Computed values

[rev-vdW-DF2] the reaction CF2* → CF* + F* on Rh(100): TS F···C distance (bond cleavage) = 1.73 Å, ν_imag of the transition state (magnitude, slab frozen) = 306 1/cm, net Bader charge of the adsorbate at the transition state = -0.53 e, zero-point energy contribution to the forward activation barrier = -0.04 eV